First-principles data

Q: What does r²SCAN+rVV10 give for the reaction Si-O + HBr → Si-Br + H-O of one molecule with one Si-O bond in glassy phosphosilicate network of composition Si₃₂P₄O₇₄ with 0.125 P atoms per Si (once the molecule has reacted with one 1.63 Å bond between the attacked Si (bonded to 4 O) and the leaving O (bonded to 2 Si, bond angle 127°), selected for its low transition state) (remark: the glass is a bond-switching model)?
A: The net Bader charge of the silicon atom under attack is 3.14 e, the QTAIM charge of the leaving O atom is -1.46 e, the Bader charge on the Br atom of the molecule is -0.67 e and the net Bader charge on the transferring H is 0.64 e.